DFT results

formula  space group  system  functional  remark  result
O3-sodium cobalt oxide  R-3m  Cl_O center, doped with 25% chlorine  LDA+U  doubtful: the moment doesn't fit the electron count, so bands are partly filled on this k-mesh  net spin moment of the cell 6.8 μB; largest spin moment on one atom 3.067 μB
Ge (germanium)  Ia-3  (110) surface, hydrogen-terminated film, 7.4 Å thick  PBEsol  -  surface energy relative to the bulk and H2 molecules 0.413 J/m²
TiNbO₄ (titanium niobium oxide)  Cmmm  -  LDA  -  density of states within about 0.2 eV of the Fermi level 0.591 states/eV per atom
Cs₂SeBr₆ (cesium hexabromoselenate(IV))  Fm-3m  -  LDA  -  calculated smallest direct gap 1.955 eV
LiLa2TaO6  P21/c  -  PBEsol  -  lowest optical phonon at the zone centre (negative if imaginary) 63.72 cm⁻¹; mean electronic relative permittivity 4.818
ordered AlSe₀.₇₅S₀.₂₅  P3m1  Se_S× center, relative to the pure elements, supercell of 32 atoms  vdW-DF-cx  doubtful: it includes the strain energy of another functional's geometry  defect formation energy 0.49 eV
Mg₂CdZn₃O₆ (magnesium cadmium zinc oxide)  P3m1  P_O center (site 5 of 6), site fraction 1/18  PBE  -  lattice constant a 3.339 Å; lattice constant c 16.55 Å; mean distance from the doped site to its 4 nearest neighbours 2.416 Å; change in volume per atom 2.497 %
ordered ZnSe₀.₂₅Te₀.₆₂₅S₀.₁₂₅  Pm  -  Stillinger-Weber (force field)  -  volume 25.9 Å³/atom
In₂AlAs₃ (indium aluminum arsenide)  I-4m2  -  SevenNet-l3i5 (machine-learned potential)  -  energy of formation -0.31 eV/atom
Ga₄Al₂AsP₅  P1  -  PBEsol  -  volume 20.6 Å³/atom
CeCo2Si2  I4/mmm  neutral Ce vacancy, 25-atom cell  PBEsol  -  mean outward shift of the defect site's first shell of neighbours -0.006 Å; largest shift of a host atom 0.047 Å
Zr2SeTe3  P3m1  neutral Te vacancy (site 3 of 3), 24-atom cell  PBE+D3(BJ)  -  density of states within about 0.4 eV of the Fermi level 0.404 states/eV per atom